First-principles data

interfacial Ga in the Al(111)/Ti-TiN(111) coincidence interface (Ti-terminated TiN) (Γ = 1/0.90 atoms/nm², 13:12 interface supercell, twisted by 16.1°, TiN lattice strained -1.7% and -1.7%) was studied in r²SCAN (remark: not checked against measurements; an idealized interface, with no sites tried inside the TiN; the fracture surfaces are metastable; the conductor would break within itself first), where its surface segregation energy, substitutional solute in bulk Al to the TiN fracture surface, negative if bound equals -0.70 eV.